Calculated properties

formula & symmetry & theory & energy below which phonons contribute half of the electrical resistivity at 77 K [meV] \\
\hline
LaPt$_{4}$Ge$_{12}$ & Im-3, no. 204 & DFT (r2SCAN) & 9.1 \\
Ti4MoIr3 & I4/mmm & DFT (r2SCAN) & 12 \\
Ta$_{4}$CoP & P4/mcc, no. 124 & PBEsol + spin-orbit coupling & 14 \\
TaNi2 & I4/mmm & PBEsol + spin-orbit coupling & 14 \\
HfPdAs & P-62m, no. 189 & PBEsol + spin-orbit coupling & 10 \\
Ni$_{3}$Ga$_{7}$ & Im-3m, no. 229 & DFT (r2SCAN) & 11 \\
SrAu$_{2}$Ga$_{2}$ & P4/nmm, no. 129 & DFT (r2SCAN) & 5.1 \\
BaIrCuAl$_{5}$ & Imm2, no. 44 & PBEsol + spin-orbit coupling & 13 \\
ThNi2B2C & I4/mmm & DFT (r2SCAN) & 12 \\
YCoC$_{2}$ & Amm2, no. 38 & DFT (r2SCAN) & 21 \\
SrPdAs & P6$_{3}$/mmc, no. 194 & DFT (r2SCAN) & 9.7 \\
LaNi & Cmcm & DFT (r2SCAN) & 7.8 \\